Simulation summary

Formula; Space group; Case; Method; Remark; ΔHf [eV per atom]; observed
HfZrN2; P-6m2; -; PBE; -; -1.7; -
Sr3Si2Sb4; C2/c; -; PBEsol+D3; doubtful: it includes the strain energy of another functional's geometry; -0.7; -
In2GaAl4Sb7; Imm2; -; PET-OMAD-S (machine-learned potential); -; -0.1; -
PdRu3Si4; Amm2; -; MACE-MPA-0 (machine-learned potential); -; -0.5; -
TaRuCo2; P4/mmm; -; LDA; doubtful: it includes the strain energy of another functional's geometry; -0.2; -
LiAgIn2Te4; I-4; -; r2SCAN+D3(BJ); -; -0.5; -
BN; P63/mmc; started as NiAs type; rev-vdW-DF2; -; 0.4; BN (phase not stated): formation enthalpy -1.318 eV/atom (298 K)
SrHf3O6; P4/mmm; -; PBEsol; doubtful; -2.7; -
ZrTa2W2Cr; C2/m; -; PBEsol; -; 0.2; -
La2ScAlO6; P4/mmm; -; MACE-MPA-0 (machine-learned potential); -; -3.5; -
Pb2OS; P-4m2; -; LAK; doubtful: it includes the strain energy of another functional's geometry; -0.7; -
Hf2Li; I4/mmm; -; MACE-MPA-0 (machine-learned potential); doubtful: it relaxed to a cell whose proportions differ from the given one's by over 8%; 0.1; -
In4Ga3P6As; R3m; -; PBE; -; -0.3; -
NbSiC2; Pm; -; SCAN; doubtful: it includes the strain energy of another functional's geometry; 0.0; -
Sc2InN3; P-3m1; -; PW91; doubtful: it includes the strain energy of another functional's geometry; -1.2; -
Ga3In3As2Sb4; Cm; -; PBE+D3(BJ); -; -0.1; -
MoNbSi4; Amm2; -; BLYP; doubtful: it includes the strain energy of another functional's geometry; 0.1; -
ScSbO4; I-4; -; SevenNet-l3i5+D3(BJ) (machine-learned potential); -; -2.0; -
La3LuO6; R-3; -; PBE; -; -3.5; -
SnGe2; Pnnm; -; PBEsol; doubtful: it includes the strain energy of another functional's geometry; 0.3; -
TmMn6Ga2Sn4; P6/mmm; -; PBE; -; -0.2; -
CaZnSeTe; R3m; -; PBE; doubtful: it includes the strain energy of another functional's geometry; -1.0; -
HoGdAl6; P63/mmc; -; PBE+U; -; -0.4; -
Al4NPAs2; R3m; -; r2SCAN; -; -0.6; -
Ga4P2AsSb; I-4; -; PET-MAD-S 1.6+D3(BJ) (machine-learned potential); -; -0.4; -
TaWTe4; P-6m2; -; MACE-MPA-0 (machine-learned potential); doubtful: it includes the strain energy of another functional's geometry; -0.2; -
In3GaTe2Se2; F222; -; rev-vdW-DF2; doubtful: it includes the strain energy of another functional's geometry; -0.3; -
In3PAs2; Pmm2; -; MACE-MPA-0 (machine-learned potential); -; -0.2; -
bismuth arsenide (BiAs); P63/mmc; -; r2SCAN+D3(BJ); doubtful: it includes the strain energy of another functional's geometry; 0.1; -
Al2SeS; P-6m2; -; PET-OMAD-S+D3(BJ) (machine-learned potential); -; -0.7; -
Zn2PF; P-6m2; -; LDA; -; -0.9; -
Ba2Ge2O5S; Pmm2; -; PBE; -; -1.7; -